Computed values

PBE gives RuCoGeAl [P4mm] an electronic density of states near the Fermi level (within about 0.2 eV) of 0.359 states/eV per atom, an average v<sub>F</sub> of 4.191 10⁵ m/s, a spin polarization near the Fermi level of 11.00 % and a max. atomic spin moment m<sub>s</sub> of 0.462 μB. r2SCAN predicts that BaMnO<sub>3</sub> (barium manganese trioxide) [R3m, no. 160] (+3% biaxial strain in the (0001) plane) (remark: doubtful) has an average electron effective mass of 5.95 m_e.